Computed values

With ωB97M-V//r²SCAN+rVV10, we obtain for the etch step *TiCl2 + HCl(g) → *TiCl2-Cl + H (on 1 O) (HCl splitting its H-Cl bond; once the site has reacted with 2 HCl) on bare anatase TiO2(001) (1.28 nm² cell) (remark: not checked against measurements; the reference surface relaxed to a lower form; the surface is metastable, as it has a lower form) an adsorption energy of the unreacted molecule (negative = exothermic) of -0.28 eV and a reaction energy with the separated reactants as the zero of energy of -0.77 eV.
Calculations on HCOOH* → HCO* + OH* on CH2CHCH2/Mo(110) (CH2CHCH2 precoverage = 2.7 nm⁻²) (surface cell area 1.12 nm²) with optB88-vdW//rev-vdW-DF2 (remark: the same calculation in rev-vdW-DF2 missed its lab check on clean surfaces' barriers) yield a transition-state energy relative to the adsorbed reactant of 0.31 eV.
Calculations on AlHF2 adsorbed on Al-terminated Ni2Al3(10-11) with r²SCAN+rVV10//rev-vdW-DF2 (remark: the same calculation in rev-vdW-DF2 missed its lab check on binding energies) yield a Gibbs free energy change on adsorption (harmonic) at 200 °C and 10 Pa of -1.29 eV, a Gibbs free energy change on adsorption (harmonic) at 300 °C and 10 Pa of -1.02 eV and a Gibbs free energy change on adsorption (harmonic) at 400 °C and 10 Pa of -0.76 eV.
With r²SCAN+rVV10, we obtain for the band of the bend of OH bonded to Hf and Si (mixed with the Si-O stretch of OH bonded to Si; one mode per cell) at the reacting site before the step O-Hf(OMe)3* → O-HfH(OMe)2* + H2C=O (earlier: Hf(OMe)4 monomer binds at O-H and loses OMe as MeOH) on α-cristobalite SiO2(101) surface with 4.9 single silanol groups per nm² (cell area 1.6 nm²) a weight of the assigned motion in the band of 51 %.
Calculations on the reaction Rh(CH2CHCHCH2)(Cp)* → Rh(CH2CHCHCH2)* + (Cp)* on Rh(211) precovered with 7.3 CO per nm² (1.78 nm² cell) with r²SCAN+rVV10//rev-vdW-DF2 (remark: the same calculation in rev-vdW-DF2 missed its lab check on clean surfaces' barriers; DFT didn't follow the whole path; the slab's lower magnetic state isn't used) yield a transition-state energy relative to the adsorbed reactant of 1.87 eV and a transition-state energy referenced to the vapour-phase reactant of -1.75 eV.
Calculations on the hafnium-nitrogen pair (Hf_La–N_O) in hexagonal La2O3 [#164] (charge +1, spin 1/2, on the O site with 6 La at a mean 2.73 Å, about C1 symmetry, nucleus: Hf with 5 O at 2.04 to 2.19 Å and 1 N at 2.32 Å, part of the defect, 2.32 Å from the atom with the most spin) with DD-PBE0 on HSE06 geometries (remark: this charge is never the stable one) yield a spin-up minus spin-down electron count in the atom's Voronoi cell of -0.012 electrons.
Calculations on an O vacancy near the interface of amorphous La2O3 on amorphous SiO2 (6.1 Å into the amorphous La2O3 from interface 1, total charge +2, reaction: H in the O vacancy + H on a nearby anion → the vacancy + H2) with HSE06 + transition-state theory with a kT/h prefactor (remark: one path at one site in one model; not checked against measurements) yield a common logarithm of the forward rate coefficient in s⁻¹, with zero-point correction, at 125 °C of -1.9 and a common logarithm of the forward rate coefficient in s⁻¹, with zero-point correction, at 400 °C of 4.4.
Calculations on the tungsten-vacancy pair (W_Hf–V_O) in monoclinic HfO2 (on O bonded to 4 Hf at 2.20 Å on average, magnetization 2 μB per cell at charge 0 and 3 μB per cell at charge -1, not the lowest-energy form at charge -1) with HSE06 (remark: such values missed their lab check) yield a lattice relaxation energy in charge state 0, starting from the relaxed structure of charge state -1 of 0.84 eV, a HR factor, q = 0, starting at the q = -1 geometry of 25, an effective phonon energy at charge 0, 0/-1 configuration coordinate of 26 meV and an effective phonon energy at charge -1, 0/-1 configuration coordinate of 26 meV.
Calculations on diffusion of the pair of substitutional Zr and a vacancy on Si sites in bulk C11b WSi2 with r2SCAN (remark: not checked against measurements) yield an Em of 1.76 eV.
Calculations on the metathesis reaction HfH2F2 + AlH3 → HfH3F + AlH2F in the gas phase with ωB97M-V//ωB97X-D3(BJ) (remark: not checked against measurements) yield a ΔrH(298 K) of 53.8 kJ/mol, a Gibbs free energy change for the reaction at 100 °C and 1 bar of 51.0 kJ/mol, a Gibbs free energy change for the reaction at 200 °C and 1 bar of 50.2 kJ/mol, a Gibbs free energy change for the reaction at 300 °C and 1 bar of 49.4 kJ/mol and a Gibbs free energy change for the reaction at 400 °C and 1 bar of 48.7 kJ/mol.
Calculations on wurtzite-phase ZnO in which selenium occupies 4.17% of the anion positions (zero stress, Zn48O46Se2 supercell, homogeneous polarization switching via the layered hexagonal phase) with PBEsol (remark: the same calculation in r2SCAN+rVV10 missed its lab check; real films switch at far lower fields) yield an Ec,int from the path's maximum slope, forward direction of 22.6 MV/cm and a backward intrinsic coercive field (maximum-slope estimate from the switching path) of 22.6 MV/cm.
Calculations on the gas-phase protolysis Sn(NH2)3Cl + NH3 → Sn(NH2)4 + HCl with ωB97X-D3(BJ) yield a reacting Sn-Cl bond length in reactant 1 of 2.34 angstrom, a Mayer bond order of the first reactant's reacting tin–chlorine bond of 0.93, a Hirshfeld atomic charge on tin in reactant 1 of 0.67 e, a length of the reacting H–N bond in the second reactant of 1.01 angstrom and a MBO of the reacting H–N bond in reactant 2 of 1.00.
Calculations on the band of the antisymmetric N-C stretch of CH3 bonded to N (mixed with the rock of CH3 bonded to N; the 2nd highest in wavenumber of 3 such; one mode per cell) at the reacting site after the step Ti(NMe2)4 → Ti(NMe2)3* + NMe2* on bare iridium (111) substrate (cell area 1.0 nm²) with PBEsol (remark: the product may have lower forms) yield a d_avg of the bonds involved in the stretching mode of 1.461 angstrom.
With G0W0@ωB97X-D3(BJ)//ωB97X-D3(BJ), we obtain for gaseous RhH(PF3)3 (name: hydridotris(trifluorophosphine)rhodium) (remark: not checked against measurements) an electron binding energy of occupied level 7, numbered downward from the highest with degenerate levels taken together of 14.2 eV, an electron binding energy of occupied level 8, numbered downward from the highest with degenerate levels taken together of 14.9 eV, an electron binding energy of occupied level 9, numbered downward from the highest with degenerate levels taken together of 16.2 eV, an electron binding energy of occupied level 10, numbered downward from the highest with degenerate levels taken together of 16.6 eV, an electron binding energy of occupied level 11, numbered downward from the highest with degenerate levels taken together of 17.7 eV and an electron binding energy of occupied level 12, numbered downward from the highest with degenerate levels taken together of 18.8 eV.
With r²SCAN+rVV10//rev-vdW-DF2, we obtain for the reaction of adsorbed MoCl5 with adsorbed SiCl3 to adsorbed MoCl4 and adsorbed SiCl4 on Mo/Si-terminated tetragonal MoSi2(110) (remark: this method puts whole depositions too far uphill) a reaction energy with each species adsorbed separately of -0.10 eV.
Calculations on ring opening of adsorbed cyclo[CCHCHCHCH] to CHCHCHCHC* on Pt(111) with harmonic transition-state theory on RPBE//rev-vdW-DF2 yield a log10 of the forward rate constant in s⁻¹ at 200 °C of 1.0, a log10 of the forward rate constant in s⁻¹ at 300 °C of 3.2, a log10 of the forward rate constant in s⁻¹ at 400 °C of 4.7 and a log10 kr (s⁻¹) for the reverse reaction at 300 °C of -0.9.
Calculations on one N2 molecule in a-ZrSiO4 (transition state at a single cell's bottleneck: centre to nearest atom of the empty glass 1.91 Å, shortest guest–glass separation N···O 2.21 Å) with r²SCAN+rVV10 (remark: a learned potential made the glass; bonds of the glass change; what the saddle joins is unconfirmed; the barrier is only a lower bound for its path) yield an overall charge on the molecule by Bader partitioning of -0.17 e, an intramolecular bond distance of 1.118 angstrom, a greatest distance moved by any atom of the glass of 1.99 angstrom, a deformation energy of the glass of 1.19 eV and a strain energy not recovered on removing the gas of 0.18 eV.
With dielectric-dependent range-separated hybrid r²SCAN, we obtain for NO_S in free-standing monolayer 1T-SnS2 (remark: such values missed their lab check) a (0/-) level relative to the valence band maximum of 2.31 eV, a (0/-) level's depth below the conduction band minimum of 1.27 eV and an ε(0/-1) vs. vacuum of -5.72 eV.
With r²SCAN with a full core hole, we obtain for an O atom (neighbours Ga at 1.90 Å (which has 4 O), In at 2.12 Å (6 O), In at 2.17 Å (6 O), In at 2.26 Å (6 O)) in a-In-Ga-O (cation ratio In:Ga = 2:1) (quenched structure 6, no defects, broadening of 1 eV, energy axis shifted so the ZnO peak matches experiment) (remark: such values missed their lab check; a learned potential made the glass) an O K-edge absorption threshold (taken at a cross-section of 0.25 Mb) of 532.81 eV, an O K-edge XAS intensity-weighted average energy (IWAE, 528–548 eV) of 538.57 eV, a photon energy of the 1st of 3 absorption maxima at the oxygen K edge of 534.3 eV, an O K-edge photoabsorption peak location (no. 2 of 3) of 538.2 eV and an O K-edge XAS peak energy E_peak (3rd of 3) of 543.9 eV.
Calculations on a surface Mg atom (bonded to 5 O, and to C of the adsorbate; level with the adsorbate-free surface's top heavy atom) beside intact adsorbed hexafluoroacetylacetone (enol) on clean (100)-oriented MgO surface (adsorbed at a surface density of 0.71 × 10¹⁴ per cm²) with r²SCAN on r²SCAN+rVV10 geometries (remark: at best metastable, as a reacted form is lower; a bond of the surface opens) yield a ground-state Bader charge of Mg of 1.67 e and a QTAIM charge of Mg in the presence of the core hole, including the hole's charge of 2.24 e.
Calculations on GaP (space group F-43m) doped with Si to 1.5×10²¹ cm⁻³ (6.25% substitution of Ga) (periodically repeated neutral dopants, lattice constants fixed at the undoped r2SCAN values, no SOC) with r2SCAN (remark: not checked against measurements; the sampled k-points may miss some valleys) yield a Fermi level relative to the conduction band minimum of 0.288 eV.
Calculations on the reaction Mo((CH3)3CNH)((CH3)3CN)N* → Mo((CH3)3CN)2N* + H* on Mo/N-terminated β-Mo2N(001) with r²SCAN+rVV10//rev-vdW-DF2 (remark: the same calculation in rev-vdW-DF2 missed its lab check; the program warned about an electronic state; the barrier may be far too high, as the path may not begin at the reactant's lowest pose) yield a transition-state energy relative to the adsorbed reactant of 1.25 eV.
Calculations on zinc at a Σ7 (321)[-111] symmetrical tilt grain boundary in face-centered cubic copper (areal solute density 1.05 atoms/nm²) with r2SCAN (remark: this method missed its lab check) yield a most negative segregation energy among the sites, from the most stable site in bulk Cu (negative = attractive) of -0.13 eV.
Calculations on In_P near the interface of pseudomorphic In0.5Ga0.5As on InP(001) (8.1 Å into the InP from interface 1, at a site bonded to 4 In, Fermi level at the VBM of In0.5Ga0.5As, against tetragonal In and black P) with r2SCAN (remark: one site in one model; not checked against measurements) yield a defect formation energy E_f for q = +1 of 2.86 eV, a defect formation energy E_f for q = 0 of 2.82 eV, a defect formation energy E_f for q = -1 of 3.09 eV and a defect formation energy E_f for q = -2 of 3.78 eV.